ωB97M(2)//PBE0-D3(BJ) gives the gas-phase reaction GaCl2(NiPr2) → GaCl2(NHiPr) + propene (remark: not checked against measurements) a ΔH(298 K) of reaction of 70.9 kJ/mol.
r2SCAN+rVV10//rev-vdW-DF2 gives the bond scission of adsorbed SiClCH3 that gives CH3* and SiCl* on the Si-terminated (10-12) surface of TaSi2 (remark: the same calculation in rev-vdW-DF2 missed its lab check; a lower path, on which other bonds change too, may exist) an activation energy from the adsorbed reactant of 1.37 eV.